compound, system, theory, remark, result
"CoSi2(110) surface reaction SiCl3N(C(CH3)(NCH(CH3)2))(CH(CH3)2) → SiCl2N(C(CH3)(NCH(CH3)2))(CH(CH3)2) + Cl (Co/Si termination, all species adsorbed)", -, RPBE//rev-vdW-DF2, "a lower, chelated state may have been missed; the reactant is unbound in this method, so this means little", activation barrier relative to the adsorbed reactant 1.01 eV
Nb_Pt defect 4.0 Å beneath the Si-terminated (011) surface of PtSi, c > a > b cell setting, r2SCAN+rVV10 on rescaled rev-vdW-DF2 geometries, the same calculation in rev-vdW-DF2 missed its lab check on pure metals, formation energy of substitutional Nb on the Pt site (referenced to the elemental solids) 0.85 eV